Task: estimate the HSE06 ΔSCF result for a Zr atom (bonded to 6 O at 2.03 to 2.49 Å and 1 N at 2.06 Å; bonded to the added N; 1.4 Å into the orthorhombic Hf0.5Zr0.5O2 from the interface) at an O vacancy with added N (charge -1; 0.3 Å into the orthorhombic Hf0.5Zr0.5O2 from the interface) in a stack of orthorhombic Hf0.5Zr0.5O2(100) on amorphous SiO2 (remark: atoms' shifts narrowly missed their lab check; one small model of the interface; the alloy is an ordered stand-in).
Answer: defect-induced shift in the Zr 3d binding energy of the same atom -0.92 eV

Task: estimate the HSE06 ΔSCF on r2SCAN geometries result for Os substituting for Zr (OsZr) in monoclinic ZrO2 (space group P21/c) (charge -2, atom: Zr with 7 O at 2.03 to 2.45 Å and 1 Os at 2.79 Å, 2.8 Å from the defect) (remark: such values missed their lab check, which had only other elements).
Answer: binding-energy shift of the Zr 3d photoemission peak from its position in the defect-free material -1.09 eV